DFT results

- Tl4OF2 in I-42m: r2SCAN+rVV10 ΔE(VB1–VB2) 0.93 eV
- Ca3Pt5Zn6 in #59: r2SCAN N(E_F) with SOC 0.37 per eV per atom, cohesive energy per atom with spin-orbit coupling (SOC) 3.64 eV atom⁻¹
- N6Zr5 in #12: r2SCAN Zr 4d orbital occupancy per atom 2.2, barycentre of the filled part of the Zr 4d band referenced to the Fermi energy -4.37 eV, N 2p orbital occupancy per atom 4.1, barycentre of the filled part of the N 2p band referenced to the Fermi energy -4.33 eV
- B2Fe5NbZr2 in #127: r2SCAN avg. Bader vol. (Zr) 12.2 Å3, avg. Bader vol. (Nb) 13.7 Å3, avg. Bader vol. (Fe) 12.5 Å3, avg. Bader vol. (B) 8.8 Å3
- PaPbRbS4 in #74: r2SCAN+rVV10 ΔE(VB1–VB2) 0.57 eV
- (H3O)In(HPO3)2 in P63mc: r2SCAN+SOC spin splitting ΔE_VB 0.00 meV, spin splitting of the conduction band 0.00 meV
- Co2PtSi2 in #127: r2SCAN heat of formation -0.39 eV atom⁻¹
- AgPS4Zn in #82: r2SCAN+SOC spin splitting ΔE_VB 0.00 meV, spin splitting of the conduction band 6 meV
- BeCoPt4 in #123: r2SCAN imaginary part of the interband dielectric function at 3 eV 12, imaginary part of the interband dielectric function at 5 eV 6.4
- Na3La2ScTe6 in C2/m: r2SCAN+rVV10 La 5d orbital occupancy per atom 1.8, La 4f orbital occupancy per atom 0.2, occupied La 4f band center relative to the valence band maximum -0.91 eV, Sc 3d orbital occupancy per atom 1.6, occupied Sc 3d band center relative to the valence band maximum -1.68 eV, Te 5s orbital occupancy per atom 1.8
- CoNb4Ru5 in #12: r2SCAN Nb 4d orbital occupancy per atom 4.1, barycentre of the filled part of the Nb 4d band referenced to the Fermi energy -3.22 eV, Co 3d orbital occupancy per atom 7.7, barycentre of the filled part of the Co 3d band referenced to the Fermi energy -2.65 eV, Ru 4d orbital occupancy per atom 7.3, barycentre of the filled part of the Ru 4d band referenced to the Fermi energy -3.02 eV
- Al2U in #227: r2SCAN Bader partial charge averaged over U sites 0.77 e, Bader partial charge averaged over Al sites -0.38 e